Calculated properties

formula; system; functional; remark; result
single interstitial Sb atom in a-Pd80Si20; optimized from starting points in the largest free-volume pockets, avg. over sites; PBEsol on r2SCAN geometries; "the same calculation in r2SCAN missed its lab check; a learned potential made the glass; single hops understate the barrier to diffusion"; minimum single-hop barrier 1.05 eV
single interstitial P atom in a-Ni50Ta50; optimized from starting points in the largest free-volume pockets, avg. over sites; PBEsol on r2SCAN geometries; "the same calculation in r2SCAN missed its lab check; a learned potential made the glass; single hops understate the barrier to diffusion"; minimum single-hop barrier 1.19 eV
single interstitial Mg atom in a-Cu50Zr50; optimized from starting points in the largest free-volume pockets, avg. over sites; r2SCAN; "this method missed its lab check; a learned potential made the glass; single hops understate the barrier to diffusion"; minimum single-hop barrier 0.73 eV
single interstitial Y atom in a-Ta50Si20N30; optimized from starting points in the largest free-volume pockets, avg. over sites; RPBE on r2SCAN geometries; "the same calculation in r2SCAN missed its lab check; a learned potential made the glass; other atoms move most in some hops; some hops don't start from their lowest state; single hops understate the barrier to diffusion"; minimum single-hop barrier 2.08 eV
single interstitial B atom in a-Ti35Al15N50; optimized from starting points in the largest free-volume pockets, avg. over sites; RPBE on r2SCAN geometries; "the same calculation in r2SCAN missed its lab check; a learned potential made the glass; the glass settled further at some sites; single hops understate the barrier to diffusion"; "minimum single-hop barrier 1.03 eV; solution energy at the easiest hop's saddle against bulk B 1.66 eV"
single interstitial Ti atom in a-Ni55W45; optimized from starting points in the largest free-volume pockets, avg. over sites; r2SCAN; "this method missed its lab check; a learned potential made the glass; single hops understate the barrier to diffusion"; minimum single-hop barrier 2.59 eV
single interstitial Mg atom in a-WSi2; optimized from starting points in the largest free-volume pockets, avg. over sites; RPBE on r2SCAN geometries; "the same calculation in r2SCAN missed its lab check; a learned potential made the glass; other atoms move most in some hops; single hops understate the barrier to diffusion"; "minimum single-hop barrier 1.07 eV; solution energy at the easiest hop's saddle against bulk Mg 1.14 eV"
single interstitial In atom in a-Ti38B25N37; optimized from starting points in the largest free-volume pockets, avg. over sites; r2SCAN; "this method missed its lab check; a learned potential made the glass; single hops understate the barrier to diffusion"; "minimum single-hop barrier 1.94 eV; solution energy at the easiest hop's saddle against bulk In 4.01 eV"
single interstitial Bi atom in a-Zr41Si11N48; optimized from starting points in the largest free-volume pockets, avg. over sites; r2SCAN; "this method missed its lab check; a learned potential made the glass; single hops understate the barrier to diffusion"; "minimum single-hop barrier 1.34 eV; solution energy at the easiest hop's saddle against bulk Bi 2.87 eV"
an extra Ti atom in amorphous W64B20N16; relaxed from the largest voids, mean over sites; PBEsol on r2SCAN geometries; "the same calculation in r2SCAN missed its lab check; a learned potential made the glass; the glass settled further at some sites; some hops don't start from their lowest state; single hops understate the barrier to diffusion"; "minimum single-hop barrier 2.35 eV; solution energy at the easiest hop's saddle against bulk Ti 1.22 eV"
single interstitial La atom in a-TaC; optimized from starting points in the largest free-volume pockets, avg. over sites; r2SCAN; "this method missed its lab check; a learned potential made the glass; some hops end in hardly any well; the glass settled further at some sites; other atoms move most in some hops; some hops don't start from their lowest state; single hops understate the barrier to diffusion"; minimum single-hop barrier 2.27 eV
an extra La atom in amorphous Pd80Si20; relaxed from the largest voids, mean over sites; RPBE on r2SCAN geometries; "the same calculation in r2SCAN missed its lab check; a learned potential made the glass; other atoms move most in some hops; single hops understate the barrier to diffusion"; minimum single-hop barrier 0.91 eV
single interstitial Y atom in a-Ni50Zr50; optimized from starting points in the largest free-volume pockets, avg. over sites; RPBE on r2SCAN geometries; "the same calculation in r2SCAN missed its lab check; a learned potential made the glass; single hops understate the barrier to diffusion"; minimum single-hop barrier 1.32 eV